Simulation summary

monoclinic CsK₃Ag₂As₂ (space group Pm)
functional: r²SCAN+rVV10
cell volume per atom: 30.8 Å³/atom

orthorhombic Sc₃Mn₂Si₃ (space group Cmcm)
functional: r²SCAN
maximum local spin magnetic moment μ_spin within a sphere: 3.13 Bohr magnetons
energy difference E_non-AM − EAM between the most stable non-altermagnetic and altermagnetic orders: -93 meV per magnetic atom

monoclinic TlAgPuCl₅ (space group C2/c)
functional: r²SCAN+rVV10
ΔE_hull: 79 meV/atom
crystal binding energy relative to isolated atoms: 3.64 eV atom⁻¹
mass per unit volume: 5.26 g cm⁻³
formation energy E_f calculated with spin–orbit coupling (SOC): -1.633 eV atom⁻¹

tetragonal Na₂BaSnTe₄ (space group I-42m)
functional: r²SCAN+rVV10
tellurium 5s band centre (filled states only, valence band top at zero): -10.54 eV
tellurium 5p occupation number per atom: 4.8
tellurium 5p band centre (filled states only, valence band top at zero): -1.88 eV

trigonal ordered Mg₀.₅Cd₀.₅Se (space group P3m1)
functional: r²SCAN+rVV10
hole effective mass in the ab plane: 0.83 m₀
effective mass of holes in the c direction: 3.4 m₀

LaOI (space group P4/nmm)
functional: r²SCAN+rVV10 shifted to the HSE06 gap
long-wavelength refractive index: 2.10
high-frequency dielectric constant ε∞: 4.42
real part of the complex refractive index at 589 nm: 2.16
Δn (long-wavelength limit): 0.078
optical birefringence at 589 nm: 0.085
Abbe value: 27

Rb2PuF7 (space group C2/c)
functional: r²SCAN
ΔEf: -3.34 eV atom⁻¹

orthorhombic Sc₆Ga₅Al (space group Immm)
functional: r²SCAN
average Bader charge of Sc: 1.35 e
average Bader charge of Ga: -1.40 e
average Bader charge of Al: -1.10 e

LaCoAl (space group P21/c)
functional: r²SCAN
optical reflectivity R at 450 nm: 48 %
optical reflectivity R at 550 nm: 48 %
optical reflectivity R at 633 nm: 49 %
optical reflectivity R at 650 nm: 49 %

Ruddlesden-Popper Sr₂CoO₄
functional: r²SCAN+U
ΔEf: -2.27 eV atom⁻¹

hexagonal Ca₂IrIn₃ (space group P6₃/mmc)
functional: r²SCAN
C_abs/V of a small sphere in water (400–700 nm): 16 μm²/μm³
C_abs/V of a small sphere in water (700–1350 nm): 5.6 μm²/μm³

monoclinic Cs₂SrPaSe₄ (space group P2/m)
functional: r²SCAN+rVV10
DOS effective mass md* of the conduction band: 2.8 m₀
conduction-band effective DOS at 300 K: 1.2e+20 per cm³
separation between the lowest conduction band and the next one of the same spin: 0.11 eV
hole density-of-states effective mass: 24 m₀
Nv at 300 K: 2.9e+21 per cm³
energy separation to the next valence band of the same spin: 1.42 eV

Pt5GaSn (space group P4/mmm)
functional: r²SCAN
optical reflectivity R at 450 nm: 59 %
optical reflectivity R at 550 nm: 60 %
optical reflectivity R at 633 nm: 62 %
optical reflectivity R at 650 nm: 63 %

orthorhombic Cr₂RhIr (space group Pmm2), 193Ir Mössbauer spectrum
functional: r²SCAN
Ir isomer shift relative to Ir metal: 1.20 mm/s

rhombohedral In₃Ga₃Sn (space group R-3)
functional: r²SCAN
modulus of the gallium nuclear quadrupole coupling e²Qq/h: 14.9 MHz
highest-frequency Ga NQR line: 7.65 MHz

Ba2Au4BiSb3 (space group P-4m2)
functional: r²SCAN+rVV10
unscreened Drude plasma frequency ħω_p: 4.27 eV
minimum Drude plasma frequency over polarization directions: 2.60 eV
first (lowest) plasmon energy: 11.23 eV
solar absorptance at zero transmittance: 46 %
light transmittance τv of a 10 nm layer: 27 %
width of the energy range where the principal components of Re ε differ in sign: 0.00 eV